According to r²SCANh, HfSnO₄ (space group P4̄m2) has a calculated energy band gap of 3.29 eV.

At the GFN1-xTB (tight binding) level, W2TiMoSe8 (space group Pmm2) (at 1 GPa) shows a calculated energy band gap of 0.00 eV.

At the HSE06@PBE level, SiO₂ (space group I4₁/amd) (under biaxial strain of +4.5% in the (100) plane) shows a calculated energy band gap of 7.22 eV. As measured, unstrained SiO2 (phase not stated) has a band gap of 9.0 eV (indirect).

According to HSE06, LiBaTiNbO₆ (space group F4̄3m) has a calculated energy band gap of 3.05 eV.

At the PBEsol level, ordered ZnSe₀.₅Te₀.₅ (space group P4̄m2) shows a calculated energy band gap of 0.78 eV. Experimentally, ZnSe0.5Te0.5 (alloy, F-43m) has a band gap of 2.12 eV.

According to GW (G₀W₀@PBE), rutile TiO₂ (P = 7.5 GPa) has a calculated energy band gap of 3.16 eV. In the lab, TiO2 (rutile, P42/mnm) at ambient pressure shows a band gap of 3.02 eV (indirect).

At the SCAN level, SbAlP₂ (space group R3m) shows a calculated energy band gap of 0.00 eV.

According to r²SCAN, PdPtSi₂ (space group Pmn2₁) (under biaxial strain of +1% in the (001) plane) has a calculated energy band gap of 0.00 eV.